Computed values

Calculations on the reaction Mo((CH3)3CN)2(N(CH3)2)2* → Mo((CH3)3CN)2(CH3NCH2)(N(CH3)2)* + H* on Mo(110) precovered with 4.6 CO per nm² (simulation cell of 1.75 nm² in the surface plane) with harmonic transition-state theory on rev-vdW-DF2 (remark: this method missed its lab check on clean surfaces' barriers; any barrier to entering the layer is left out; may be too fast, as any rise to the separated fragments isn't counted) yield a log10 of the reactive uptake coefficient at 300 °C, excluding site blocking by the layer of 0.0. Calculations on the reaction Ru(PhEt)(chd)* → Ru(cyclo[CH2CHCHCHCHCH])(PhEt)* + H* on Ru(10-15) precovered with 5.9 CO per nm² (1.69 nm² cell, PhEt: ethylbenzene, chd: 1,3-cyclohexadiene) with harmonic transition-state theory on RPBE//rev-vdW-DF2 (remark: may be too fast, as any rise to the separated fragments isn't counted) yield a log10 of the reactive uptake coefficient at 300 °C, excluding site blocking by the layer of -16.8.